Crystal & Space group & Case & Theory & Magnetic moment on the Cr atom [Bohr magnetons] \\
\hline
titanium disilicide & Cmcm, No. 63 & chromium incorporated on the titanium sublattice (Cr_Ti) & RPBE on r2SCAN geometries & 1.63 \\
Ti2AlN & P63/mmc, No. 194 & chromium incorporated on the titanium sublattice (Cr_Ti) & RPBE on r2SCAN geometries & 1.75 \\